Calculated properties

AlH(CH₃)₂Cl on Al-terminated RuAl(100) by rev-vdW-DF2 => Al-Cl bond length within the adsorbate 2.67 Å, Al-H bond length within the adsorbate 1.80 Å